r2SCAN on r2SCAN+rVV10 geometries run on 2H-stacked MoS2 (P63/mmc) in which antimony substitutes for 1% of the sulfur atoms (impurity density 3.7×10²⁰ cm⁻³), bulk layered crystal, periodic array of neutral dopants, at the undoped r2SCAN+rVV10 lattice, no spin-orbit coupling (remark: not checked against measurements) finished: EC,K − E_CBM (undoped host) = 0.064 eV, change on doping of the K conduction-band valley energy relative to EC = 0.017 eV